DFT results

With PBEsol on HSE06 geometries, we obtain for Ga on Si's site next to interstitial Fe in diamond cubic Si (Fd-3m) (charge 0, spin 3/2, about C3v symmetry, nucleus: Si with 4 Si at 2.34 to 2.39 Å and 1 Fe at 2.45 Å, 2.45 Å from the atom with the most spin, mean of 3 alike) a Voronoi spin population of the atom of 0.054 electrons.

Calculations on Hf-site In next to a missing O atom in baddeleyite-type hafnium oxide (charge -2, spin 1/2, on the O site with 3 Hf at a mean 2.08 Å, about C1 symmetry, nucleus: In with 3 O at 2.17 to 2.36 Å, part of the defect, 3.06 Å from the atom with the most spin) with DD-PBE0 on HSE06 geometries yield a Voronoi spin population of the atom of 0.049 electrons.

Calculations on interstitial Ti in beta-Si3N4 (P63/m) (charge +1, spin 3/2, about S6 symmetry, nucleus: Ti with 6 N at 2.43 Å, part of the defect and with the most spin) with HSE06 yield a Voronoi spin population of the atom of 2.380 electrons, a spin-up minus spin-down s occupation in the atom's PAW sphere of 0.031 electrons, a p-orbital spin population in the atom's PAW sphere of 0.011 electrons and a d contribution to the site's PAW-sphere spin magnetisation of 2.006 electrons.

Calculations on a vacancy of C next to a vacancy of C in 3C-SiC (F-43m) (3C polytype, charge +1, spin 1/2, about Cs symmetry, nucleus: Si with 3 C at 1.87 to 1.91 Å and 1 Si at 2.63 Å, with the most spin, mean of 2 alike) with r²SCAN on HSE06 geometries yield a Voronoi spin population of the atom of 0.225 electrons.

With PBEsol on HSE06 geometries, we obtain for Re on Si's site in α-quartz SiO2 (P3221) (charge -1, spin 2, about C2 symmetry, nucleus: Si with 4 O at 1.58 to 1.63 Å, 3.18 Å from the atom with the most spin, mean of 2 alike) (remark: the ground state is unsure) a Voronoi spin population of the atom of 0.015 electrons.